Simulation summary

compound	symmetry	system	theory	remark	migration barrier for diffusion in three dimensions (without zero-point energy) [eV]	migration barrier for diffusion in three dimensions (with zero-point energy from r2SCAN) [eV]
hafnium nitride (HfN)	Fm-3m	interstitial I (I(i)) diffusion, stable configuration: substitutional I on the N sublattice plus the ejected N atom	RPBE on rescaled r2SCAN geometries	not checked against measurements; the lowest interstitial has a host atom off its site, which may take a high barrier to reach; the small cell strains the interstitial, raising its energy; the small cell strains the saddle, raising its energy; a lower path may have been missed; reaching this path from the most stable site may cost more	3.24	3.23